DFT results

formula	symmetry	method	result
monoclinic La2MnVS6	P2_1/c, No. 14	DFT-r2SCAN	main component Vzz of the EFG tensor at La 5.70 ×10²¹ V/m²; ηQ(La) 0.99; La NQCC (absolute value) 28.4 MHz; highest nuclear quadrupole resonance frequency of lanthanum 5.44 MHz; main component Vzz of the EFG tensor at Mn -0.87 ×10²¹ V/m²; ηQ(Mn) 0.76
monoclinic Co2Ni8Zn	C2/m, No. 12	DFT-r2SCAN	main component Vzz of the EFG tensor at Co 1.67 ×10²¹ V/m²; ηQ(Co) 0.86; Co NQCC (absolute value) 17.0 MHz; highest nuclear quadrupole resonance frequency of cobalt 3.35 MHz; main component Vzz of the EFG tensor at Zn -0.13 ×10²¹ V/m²; ηQ(Zn) 0.56